a learned potential, in random cells that it relaxed and DFT didn't predicts that hexagonal Pt2IrCa3Sr3 (P-62m) (pair: Ir Pt) has an ordering energy ΔE_ord from a machine-learned interatomic potential, in cells optimised with that potential and not with DFT of 16 meV atom⁻¹.